Simulation summary

| formula | symmetry | case | theory | result | expt. |
|---|---|---|---|---|---|
| ordered CdGe₀.₅Si₀.₅As₂ | P1 | - | PET-OMat-S (machine-learned potential) | bulk modulus K 50 GPa | - |
| ThSi2-type BaGe₂ | - | - | PBEsol | density of states within about 0.2 eV of the Fermi energy 0.372 states/eV per atom; shear modulus (VRH average) 24.36 GPa; Young's modulus E in the Hill approximation 62.00 GPa; single-crystal elastic constant C11 68.82 GPa; single-crystal elastic constant C12 33.86 GPa; single-crystal elastic constant C13 27.38 GPa | - |
| wurtzite ZnTe | P6₃mc | ε_biax = +3% in the (11-20) plane, all other strains zero | PBEsol | electron effective mass 0.08 m_e | unstrained ZnTe (cubic, F-43m): electron mass = 0.122 m_e |
| HgPbS₂ | P-4m2 | - | vdW-DF-cx | electron effective mass 0.27 m_e | - |